DFT results

Ru<sub>7</sub>LiN (space group Amm2); DFT-r2SCAN; magnetic moment: 0.00 μ_B/atom
Sn<sub>3</sub>Ac (space group Fm-3m); DFT-r2SCAN; calculated density: 7.98 g/cm³; cohesive energy E<sub>c</sub>: 3.83 eV per atom; density of states at the Fermi level: 0.419 per eV per atom
Zn<sub>3</sub>LuCaNaO<sub>6</sub> (space group P2<sub>1</sub>2<sub>1</sub>2<sub>1</sub>); DFT-r2SCAN; enthalpy of formation: -2.30 eV per atom
AgSi<sub>2</sub>As<sub>3</sub>(010) (space group Cmc2<sub>1</sub>); r²SCAN+rVV10; γ<sub>surf</sub>: 0.64 J/m2